Calculated properties

The recoil ejection of OH from the surface of fluorinated monoclinic HfO2(001), with 7.6 bridging F per nm², then modified (added HF: 0.9 per nm²) (OH recoiling as a unit along the outward normal, bound to the surface by 2 O–Hf bonds, its O initially 0.96 Å below the uppermost atom, 1.06 nm² supercell at 0 K) was studied in r2SCAN+rVV10 on r2SCAN geometries (remark: not checked against measurements), where its energy to remove a neutral OH fragment to infinity without any relaxation equals 6.55 eV. Within PBEsol on r2SCAN geometries, the recoil ejection of GeCl from the surface of germanium (100) (clean p(2×2) asymmetric-dimer starting surface, HCl uptake 0.8 nm⁻²) (whole GeCl group kicked along the outward surface normal, 3 Ge–Ge bonds to the surface, group's Ge atom 2.04 Å below the topmost atom, 1.28 nm² cell, 0 K) (remark: the same calculation in r2SCAN missed its lab check on differences between elements' cohesive energies) is found to have an energy to remove a neutral GeCl fragment to infinity without any relaxation of 4.77 eV. The recoil ejection of SiHF from the surface of Si0.5Ge0.5(100)-(2×1), with one H on each dimer atom, then modified (added HF: 3.3 per nm²) (kick along the outward normal to the group SiHF as a whole, which has 2 Si-Ge bonds to the surface and whose Si lies 3.13 Å below the highest atom, 1.22 nm² cell at 0 K) was studied in r2SCAN+rVV10 on r2SCAN geometries (remark: not checked against measurements), where its energy to remove a neutral SiHF fragment to infinity without any relaxation equals 4.37 eV. The recoil ejection of S from the surface of surface obtained by adding 3.6 S atoms per nm² to bare Mo(110) (outermost surface S, 4-fold coordinated to Mo, kicked straight out along the normal, lateral cell area 0.84 nm², 0 K) was studied in r2SCAN meta-GGA (remark: this method missed its lab check on differences between elements' cohesive energies), where its unrelaxed binding energy of S (cost of removal as a neutral atom, all atoms fixed) equals 6.59 eV.